compound & symmetry & case & functional & remark & result \\
\hline
orthorhombic BaPtNiAl5 & Imm2 & (100) surface plane, 10.3 Å film & r2SCAN & - & electronic density of states near the Fermi level (within about 0.2 eV) 0.523 states/eV per atom \\
orthorhombic LaAuGaAl2 & Imm2 & (100) surface plane, 8.6 Å film & r2SCAN & - & electronic density of states near the Fermi level (within about 0.2 eV) 0.547 states/eV per atom \\
rhombohedral Pt2AuSn4 & R-3m & - & PBEsol & - & electronic density of states near the Fermi level (within about 0.2 eV) 0.321 states/eV per atom; GH 28.94 GPa; Young's modulus (Voigt–Reuss–Hill average) 79.74 GPa; elastic constant C11 145.5 GPa; elastic constant C12 96.48 GPa; elastic constant C13 73.35 GPa \\
tetragonal MgAg2Cu & I-4m2 & (100) surface plane, 9.8 Å film & r2SCAN & - & electronic density of states near the Fermi level (within about 0.2 eV) 0.347 states/eV per atom \\
trigonal Mg4Rh2Ag3 & P-3m1 & (10-10) surface plane, 3.8 Å film & LDA & doubtful & electronic density of states near the Fermi level (within about 0.2 eV) 0.353 states/eV per atom \\
monoclinic BaInGa2Ge & C2 & - & LDA & - & electronic density of states near the Fermi level (within about 0.2 eV) 0.305 states/eV per atom \\
trigonal MgYAl4 & P-3m1 & (10-10) surface plane, 9.5 Å film & HSE06 & - & electronic density of states near the Fermi level (within about 0.2 eV) 0.443 states/eV per atom \\
rhombohedral BaRhAg2In4 & R-3m & - & r2SCAN & - & electronic density of states near the Fermi level (within about 0.2 eV) 0.371 states/eV per atom \\
Sc2HfGa & P4/mmm & (110) surface, 4.5 Å film & HSE06 & - & electronic density of states near the Fermi level (within about 0.2 eV) 0.642 states/eV per atom \\
MgPdGa & Pnma & (100) surface, 8.7 Å film & r2SCAN+rVV10+SOC & - & electronic density of states near the Fermi level (within about 0.2 eV) 0.438 states/eV per atom \\
orthorhombic GeSiC2 & Ama2 & - & rMS-RPBEl & - & electronic density of states near the Fermi level (within about 0.2 eV) 0.252 states/eV per atom \\
Sc2HfCu & - & (110)-oriented film, about 9 Å thick (on the ordered crystal's own axes), with Ag for the outermost Cu & HSE06 & - & electronic density of states near the Fermi level (within about 0.2 eV) 0.886 states/eV per atom \\
hexagonal TiRuP & P-62m & - & LDA & - & electronic density of states near the Fermi level (within about 0.2 eV) 0.765 states/eV per atom \\
tetragonal Ti5Co4Cu & P4/mmm & - & PBEsol & - & electronic density of states near the Fermi level (within about 0.2 eV) 1.147 states/eV per atom; spin polarization near EF 13.48 %; GH 40.87 GPa; Young's modulus (Voigt–Reuss–Hill average) 113.1 GPa; elastic constant C11 214.4 GPa; elastic constant C12 164.6 GPa \\
Sr4RhPt & C2/c & (001) surface, 5.6 Å film & PBEsol & - & electronic density of states near the Fermi level (within about 0.2 eV) 0.616 states/eV per atom \\
tetragonal Co4PdAl5 & P4/mmm & (101) surface plane, 11.0 Å film & BEEF-vdW & - & electronic density of states near the Fermi level (within about 0.2 eV) 0.543 states/eV per atom; spin polarization near EF -1.15 %; maximum local spin moment 1.466 μB \\